Simulation summary

an isolated slab of 4 cation layers cleaved from bulk rutile SnO2 (P42/mnm) along the (110) plane (2×1 supercell of 43 Å², on each face 1 O sites each replaced by 2 Cl) was studied in one-shot HSE06 on r²SCAN+rVV10 orbitals and geometries (remark: not checked against measurements; the k-mesh can miss a band edge), where its bulk-referenced electron affinity (average of the two surfaces) equals 6.67 eV.
Within BEEF-vdW on rescaled rev-vdW-DF2 geometries, Sc in place of one Si atom in the top plane of the Si-terminated ZrSi2(021) surface (axes c < a < b) (remark: the same calculation in rev-vdW-DF2 missed its lab check on pure metals) is found to have a substitution energy of Sc for Si relative to bulk Sc and bulk Si of 0.60 eV and an energy change on moving the impurity to this site from an equivalent site 5.6 Å below the surface of -0.62 eV.
Se on the O site (Se_O) in monoclinic ZrO2 (charge +3, spin 1/2, on the O site with 3 Zr at a mean 2.09 Å, about C1 symmetry, nucleus: O with 4 Zr at 2.12 to 2.31 Å, 2.94 Å from the atom with the most spin) was studied in HSE06 (remark: this charge is never the stable one), where its ¹⁷O principal hyperfine coupling constant (smallest in magnitude) equals -2.67 MHz, its ¹⁷O principal hyperfine coupling constant (middle by magnitude) equals -2.71 MHz, its ¹⁷O principal hyperfine coupling constant (largest in magnitude) equals -14.4 MHz and its core correction A_1c to the ¹⁷O Fermi-contact hyperfine coupling equals 3.09 MHz.
The band of the antisymmetric Al-O stretch of OH bonded to Al (one mode per cell) at the reacting site before the step Al-O-H* + HfCl4 → Al-O-HfCl3* + HCl (earlier: AlMe3 monomer binds at O-H and loses Me as CH4, then H2O replaces the grafted group's Me with OH, releasing CH4 (twice)) on α-cristobalite SiO2(101) with 4.9 single silanols per nm² (1.6 nm² cell) was studied in rev-vdW-DF2 (remark: not checked against measurements), where its absolute IR intensity A per cell (E-field perpendicular to the surface) equals 9.0 km/mol.
TS2 for Ga–N bond cleavage in GaCl2(H2O)-NHGa(OH)2(H2O) (GaN cluster model) by aqueous HF2⁻ (3 further explicit waters, etchant at 1 mol/L, a path on which the metal first binds the new group; at this point: Ga-F forms and 2 H transfers) was studied in B3LYP-D4/C-PCM, where its Ga–N distance to the leaving group equals 1.949 Å, its abs(ν_imag) equals 80 cm⁻¹, its forming Ga–F bond distance equals 2.596 Å and its angle of the bond being formed to the leaving-group bond equals 75 deg.
An N atom (bonded to 3 Si at 1.71 to 1.78 Å; 3.2 Å from the defect's centre; 0.8 Å into the amorphous SiO2 from the interface) at an N vacancy with added Cl (charge 0; 1.9 Å into the amorphous SiO2 from the interface) in a stack of SiO2/Si3N4 stack was studied in HSE06 ΔSCF (remark: atoms' shifts narrowly missed their lab check; one small model of the interface; atoms move off their sites; includes this model's interface dipole), where its N 1s XPS peak shift toward higher binding energy from the average position inside the amorphous Si3N4 before the defect is introduced equals 1.62 eV.
the reaction H2* + Br* → HBr* + H* on Sc/Si-terminated ScSi(010) (axes c < a < b) was studied in harmonic transition-state theory on optB88-vdW//rev-vdW-DF2 (remark: the same calculation in rev-vdW-DF2 missed its lab check on barriers; probably too high; no saddle, and the path may rise further), where its log₁₀(k_1/s⁻¹), forward step, per site with θ = 1 for each adsorbed reactant, T = 200 °C equals -9.4, its log₁₀(k_1/s⁻¹), forward step, per site with θ = 1 for each adsorbed reactant, T = 300 °C equals -5.6 and its log₁₀(k_1/s⁻¹), forward step, per site with θ = 1 for each adsorbed reactant, T = 400 °C equals -3.0.
Within r²SCAN+rVV10//rev-vdW-DF2, NiCl on the Ni/Si-terminated (111) surface of NiSi at an initial Cl coverage of 6.9 atoms nm⁻² (surface cell area 1.16 nm²) (remark: the same calculation in rev-vdW-DF2 missed its lab check on clean surfaces; the layer rearranges into a higher form than its reference, and a lower one may exist) is found to have an E_form (ref. Ni(s), HCl(g), H2(g)) of -0.87 eV and a shift in adsorption energy vs. the clean surface (positive if weaker) of 1.19 eV.
Within DD-PBE0 on HSE06 geometries, a Sn–Y defect pair (Sn_Hf–Y_Hf) in monoclinic HfO2 (charge 0, spin 1/2, about C1 symmetry, nucleus: Sn with 6 O at 2.00 to 2.13 Å, part of the defect, 2.71 Å from the atom with the most spin) is found to have a site spin magnetisation (Voronoi-cell integration) of -0.006 electrons.
Within r²SCAN+rVV10//rev-vdW-DF2, the splitting of surface-bound SiN(CH3)2 into surface-bound N(CH3)2 and one silicon adatom on the cobalt/silicon-terminated (110) face of CoSi2 (remark: not checked against measurements) is found to have an energy of reaction with all species adsorbed separately of 0.09 eV.
the monoanion [Ce(C3H2O4)2(H2O)4]⁻ in water solution (square antiprismatic, doublet, ligand bound by 4 carboxyl O; ligand, in any protonation state: malonate) was studied in ωB97M-V/SMD//B3LYP-D4 with no outer waters, where its lowest cerium–carboxyl oxygen Wiberg bond order equals 0.40, its WBI_max for Ce–O(carboxyl) equals 0.45, its minimum Ce–water Wiberg bond order equals 0.21 and its largest Wiberg index between cerium and any aqua ligand equals 0.27.
An O atom (bonded to 3 Ga; 3.36 Å from the defect) at an O vacancy holding one H (charge -1; as H on metal; the missing O was bonded to 2 In and 2 Ga; nearest metals In at 1.6 Å, In at 2.1 Å, Ga at 2.2 Å, Ga at 2.3 Å and Zn at 3.4 Å) in amorphous mixed oxide of indium, gallium and zinc in the atomic proportions 2:3:1 was studied in r²SCAN (remark: such values missed their lab check; a learned potential made the glass; metals trap two of the electrons, and in HSE06 such forms are almost never as stable as charge +1), where its ¹⁷O NMR quadrupolar coupling parameter C_Q equals 3.79 MHz and its η (EFG) equals 0.85.
Within r²SCAN+rVV10 on rescaled rev-vdW-DF2 geometries, substitutional Ir at the Si site 3.4 Å below the Si/Ti-terminated TiSi(210) surface (lattice constants b < c < a) (remark: the same calculation in rev-vdW-DF2 missed its lab check on pure metals) is found to have a substitution energy of Ir for Si relative to bulk Ir and bulk Si of 0.53 eV and an energy change on moving the impurity to this site from an equivalent site 5.0 Å below the surface of -0.17 eV.
The band of the Mo-Cl stretch of Cl bonded to Mo (one mode per cell) at the reacting site after the step MoO2Cl2 → MoO2Cl* + Cl* on bare InP(110) (1.5 nm² cell) was studied in GGA-PBEsol (remark: the product may have lower forms), where its mean length of the bonds involved in the stretch equals 2.230 Å.
Within r²SCAN, Au at the Σ3 (111)[1-10] symmetric tilt grain boundary in bcc Mo (one solute atom per 0.69 nm²) (remark: only its sign was checked against measurements) is found to have a Rice-Wang embrittlement energy per solute atom, signed negative for embrittlers and positive for cohesion enhancers, solute at its lowest-energy site on either fracture surface of -0.60 eV and a work of separation with solute minus that without, per area (solute at the most stable site of either fracture surface) of -0.14 J m⁻².
A vacancy–H defect pair (V_Al–H_i) in theta-Al2O3 (charge +1, spin 3/2, on the Al site with 4 O at a mean 1.77 Å, about Cs symmetry, nucleus: O with 3 Al at 1.80 to 1.94 Å, 4.76 Å from the atom with the most spin, mean of 2 alike) was studied in HSE06, where its ¹⁷O principal hyperfine coupling constant (smallest in magnitude) equals 11.9 MHz, its ¹⁷O principal hyperfine coupling constant (middle by magnitude) equals 12.2 MHz, its ¹⁷O principal hyperfine coupling constant (largest in magnitude) equals -65.4 MHz and its core correction A_1c to the ¹⁷O Fermi-contact hyperfine coupling equals 21.9 MHz.